First-principles data

| Crystal | Space group | System | Theory | Result |
|---|---|---|---|---|
| MnF3 | C2/c | u: 6.0, double counting: following, bands: r2scan, kelvin: 600 | r2SCAN+DMFT at 600 K with U = 6 eV | magnetic-ion contribution to the states at the poorer edge of the DMFT gap (0 if there is no gap or a wide band sets it) 84 % |
| Cs₄GeO₃(NH₂)₂ | P2₁/c | - | DFT (r2SCAN) | shear modulus G 8 GPa; modulus of elasticity 21 GPa |